DFT results

According to r2SCAN+rVV10, polar orthorhombic (Pca21) ZrO2 with Sc on 6.25% of the cation sites, compensating vacancies on 1.56% of the O sites and uncompensated vacancies on 1.56% of the O sites (stress-free, one quasi-random Zr30Sc2O62 cell) (remark: not checked against measurements) has a mean static k value at fixed strain of 25.2, an average ion-clamped dielectric constant ε∞ of 5.21, an ε11^S (static, a = long axis) of 21.2, a static dielectric constant along b at fixed strain of 26.3 and an ε33^S (static, polar axis c) of 28.3.

At the DFT (LDA) level, tetragonal (P42/nmc) ZrO2 with V on 12.5% of the cation sites and N on 6.25% of the anion sites (stress-free, one quasi-random Zr28V4O60N4 cell) (remark: the same calculation in r2SCAN+rVV10 missed its lab check; the tetragonal cell is distorted, and is tetragonal only on average) shows a mean static k value at fixed strain of 36.8, a lowest principal static κ at fixed strain of 21.5, an intermediate principal static dielectric constant at constant strain of 41.1 and a largest principal static εr at constant strain of 47.7.

At the DFT (LDA) level, ZrO2:(La,F) in the polar Pca2₁ phase, 6.25% cation-site La and 3.12% anion-site F (stress-free, Zr30La2O62F2 SQS supercell, one configuration) shows a mean static k value at fixed strain of 25.4, an ε11^S (static, a = long axis) of 21.3, a static dielectric constant along b at fixed strain of 27.2 and an ε33^S (static, polar axis c) of 27.6.

At the DFT (r2SCAN) level, Al-doped m-HfO2 (P21/c), 12.5 cat% Al, with 3.12% compensating O vacancies (on a (111) polar-phase template at -2% epitaxial strain, in its own energetically favored orientation, one Hf28Al4O62 quasirandom configuration) (remark: not checked against measurements) shows a mean static k value at fixed strain of 18.8, a static relative permittivity perpendicular to the film, strain fixed, long axis ~55° and twofold axis ~55° from the normal, normal in its acute angle of 18.3, an average ion-clamped dielectric constant ε∞ of 4.35, a lowest principal static κ at fixed strain of 14.0, an intermediate principal static dielectric constant at constant strain of 19.2 and a largest principal static εr at constant strain of 23.3.

According to DFT (LDA), t-phase (P42/nmc) Hf0.5Zr0.5O2 with Ge dopants on 3.12% of cation sites and non-charge-compensating vacancies on 1.56% of O sites (stress-free, Zr16Hf15GeO63 SQS supercell, one configuration) (remark: the same calculation in r2SCAN+rVV10 missed its lab check; functionals disagree widely) has a mean static k value at fixed strain of 42.2, a lowest principal static κ at fixed strain of 21.1, an intermediate principal static dielectric constant at constant strain of 49.7 and a largest principal static εr at constant strain of 55.6.

According to DFT (r2SCAN), monoclinic (P21/c) HfO2 with Ti on 12.5% of the cation sites (clamped to the polar phase's (111) plane at -2% biaxial strain, in its own lowest orientation, one quasi-random Hf28Ti4O64 cell) (remark: not checked against measurements; the monoclinic phase is strongly distorted) has a mean static k value at fixed strain of 26.0, a static relative permittivity perpendicular to the film, strain fixed, long axis ~55° and twofold axis ~55° from the normal, normal in its acute angle of 25.9, an average ion-clamped dielectric constant ε∞ of 4.77, a lowest principal static κ at fixed strain of 15.9, an intermediate principal static dielectric constant at constant strain of 25.2 and a largest principal static εr at constant strain of 36.9.

At the DFT (r2SCAN) level, P42/nmc tetragonal Hf0.5Zr0.5O2 containing 6.25% gallium and 6.25% tantalum on the metal sites (stress-free, Hf14Zr14Ga2Ta2O64 SQS supercell, one configuration) (remark: the same calculation in r2SCAN+rVV10 missed its lab check; the tetragonal cell is distorted, and is tetragonal only on average; the cell is held, and may deform if free; functionals disagree widely) shows a mean static k value at fixed strain of 26.0, a lowest principal static κ at fixed strain of 16.7, an intermediate principal static dielectric constant at constant strain of 29.9 and a largest principal static εr at constant strain of 31.5.

At the DFT (LDA) level, HfO2 (polar orthorhombic Pca2₁) doped with Mg on 3.12% of the cation sublattice and charge-balanced by vacancies on 1.56% of O sites ((111) growth plane, -3% biaxial strain, disorder represented by a single quasi-random Hf31MgO63 supercell) (remark: not checked against measurements) shows a mean static k value at fixed strain of 20.1, an ε⊥ (static, normal to the film plane, fixed strain) of 21.9, an average ion-clamped dielectric constant ε∞ of 5.10, an ε11^S (static, a = long axis) of 17.6, a static dielectric constant along b at fixed strain of 21.1 and an ε33^S (static, polar axis c) of 21.7.

At the DFT (LDA) level, P42/nmc tetragonal ZrO2, Y on 12.5% of cation sites, compensating O vacancies on 3.12% of O sites (on a (111) polar-phase template at +2% epitaxial strain, in its own energetically favored orientation, one Zr28Y4O62 quasirandom configuration) (remark: the same calculation in r2SCAN+rVV10 missed its lab check; the tetragonal cell is distorted, and is tetragonal only on average; linear only in small fields) shows a mean static k value at fixed strain of 36.7, an out-of-plane static permittivity at fixed strain, fourfold axis about 55° from the film normal of 25.2, a lowest principal static κ at fixed strain of 25.0, an intermediate principal static dielectric constant at constant strain of 31.5 and a largest principal static εr at constant strain of 53.5.

According to r2SCAN+rVV10, Pca2₁ HfO2 with Y on 6.25% and Ta on 6.25% of the cation sites ((001) growth plane, -2% biaxial strain, disorder represented by a single quasi-random Hf28Y2Ta2O64 supercell) (remark: not checked against measurements) has a mean static k value at fixed strain of 20.1, an ε⊥ (static, normal to the film plane, fixed strain) of 21.1, an average ion-clamped dielectric constant ε∞ of 4.77, an ε11^S (static, a = long axis) of 18.0, a static dielectric constant along b at fixed strain of 21.3 and an ε33^S (static, polar axis c) of 21.1.

At the r2SCAN+rVV10 with PBEsol's Born charges and ε∞ level, a perovskite (CaTiO3)_8 cell with N occupying 1 and F occupying 1 of the O positions (minimum-energy configuration among those sampled, fully optimized, P1 symmetry, a ≤ b ≤ c in pseudocubic notation, monodomain, clamped-cell response at 0 K) (remark: this method missed its lab check; functionals disagree on how polar it is; the cell is polar, so this may be a frozen ferroelectric's response; r2SCAN+rVV10 overestimates undoped CaTiO3's permittivity) shows a Tr(ε_static)/3 of 148, an a-axis static dielectric constant of 114, a b-axis static k value of 159 and a total (ionic + electronic) dielectric constant in the c direction of 170.

At the DFT (LDA) level, HfO2:Gd,Nb (12.5 and 12.5 cat%, respectively) in the monoclinic P21/c phase (stress-free, Hf24Gd4Nb4O64 SQS supercell, one configuration) shows a mean static k value at fixed strain of 19.4, a lowest principal static κ at fixed strain of 15.5, an intermediate principal static dielectric constant at constant strain of 20.2 and a largest principal static εr at constant strain of 22.5.

At the DFT (LDA) level, P42/nmc tetragonal Hf0.5Zr0.5O2, Sc on 12.5% of cation sites, compensating O vacancies on 3.12% of O sites (on a (001) polar-phase template at -2% epitaxial strain, in its own energetically favored orientation, one Hf14Zr14Sc4O62 quasirandom configuration) (remark: the same calculation in r2SCAN+rVV10 missed its lab check) shows a mean static k value at fixed strain of 33.2, an out-of-plane static permittivity at constant strain, with the four-fold axis perpendicular to the film of 21.4, a lowest principal static κ at fixed strain of 21.4, an intermediate principal static dielectric constant at constant strain of 35.2 and a largest principal static εr at constant strain of 43.1.

According to hybrid DFT (HSE06), ZrO2 (polar orthorhombic Pca2₁) doped with Fe on 18.8% of the cation sublattice and charge-balanced by vacancies on 4.69% of O sites (stress-free, Zr26Fe6O61 SQS supercell, one configuration) has a mean static k value at fixed strain of 27.5, an ε11^S (static, a = long axis) of 21.3, a static dielectric constant along b at fixed strain of 27.2 and an ε33^S (static, polar axis c) of 33.9.

According to DFT (r2SCAN), monoclinic HfO2 (P21/c) (in-plane lattice fixed to the polar phase's (011) plane at -1% biaxial strain, most stable orientation of this phase) (remark: not checked against measurements) has a mean static k value at fixed strain of 21.7, a static permittivity normal to the film (at fixed strain, with its long axis at about 45° to the film's normal, its twofold axis in the film's plane and the normal within its acute angle) of 17.9, an average ion-clamped dielectric constant ε∞ of 4.54, a lowest principal static κ at fixed strain of 15.6, an intermediate principal static dielectric constant at constant strain of 22.6 and a largest principal static εr at constant strain of 26.9.

According to r2SCAN+rVV10, Pca2₁ Hf0.5Zr0.5O2 with La on 6.25% and Ta on 6.25% of the cation sites ((001) growth plane, -2% biaxial strain, disorder represented by a single quasi-random Hf14Zr14La2Ta2O64 supercell) (remark: not checked against measurements) has a mean static k value at fixed strain of 23.3, an ε⊥ (static, normal to the film plane, fixed strain) of 25.2, an average ion-clamped dielectric constant ε∞ of 4.95, an ε11^S (static, a = long axis) of 20.1, a static dielectric constant along b at fixed strain of 24.5 and an ε33^S (static, polar axis c) of 25.2.